## Cs$_2$LiPuCl$_6$ [Fm$\bar{3}$m]
r2SCAN+rVV10 results
density: 4.17 g/cc

## Fr2LuAgF6 [Fm-3m]
DFT (r2SCAN) results
closest Lu–F contact distance: 2.13 angstrom
closest Ag–F contact distance: 2.48 angstrom
closest Fr–F contact distance: 3.27 angstrom

## SiBiP [P3m1]
r2SCAN+rVV10 results
modulus of rigidity (G): 20.2 GPa
Young modulus: 52.4 GPa
Poisson's ratio σ: 0.29
density: 5.99 g/cc
bulk modulus B: 35.0 GPa
universal anisotropy index A^U: 14

## LaNi$_4$In [Cmmm]
DFT (r2SCAN) results
electron occupation of the 5d subshell per lanthanum atom: 2.4
centroid of the occupied La 5d PDOS (E$_F$ = 0): -2.71 eV
electron occupation of the 4f subshell per lanthanum atom: 0.2
centroid of the occupied La 4f PDOS (E$_F$ = 0): -1.76 eV
electron occupation of the 3d subshell per nickel atom: 8.9
centroid of the occupied Ni 3d PDOS (E$_F$ = 0): -1.73 eV